- hydroxylated anatase TiO2 (001) facet with 4.7 singly coordinated OH groups per nm², surface Ti atom (bonded to 5 O, and to O of the adsorbate; 1.5 Å below the adsorbate-free surface's top heavy atom) beside adsorbed atomic O, θ = 0.78 nm⁻²: r²SCAN ΔSCF on r²SCAN+rVV10 geometries (remark: the real surface's full reconstruction is left out; its calibration, in a metal, may not carry over; a bond of the surface opens; less sure for a transition metal in a compound) core-level Ti 2p3/2 binding energy (from the vacuum level of the adsorbate-free surface, calibrated to one measured line) 463.15 eV
- bare TiN(100) surface, surface Ti atom (bonded to 5 N, and to F of the adsorbate; 0.1 Å below the adsorbate-free surface's top heavy atom; one of 2 alike) beside intact adsorbed CF2, θ = 0.86 nm⁻²: PBEsol ΔSCF on r²SCAN+rVV10 geometries (remark: its lab check passed, but had no case like this; its calibration, in a metal, may not carry over) core-level Ti 2p3/2 binding energy (from the Fermi level, calibrated to one measured line) 454.79 eV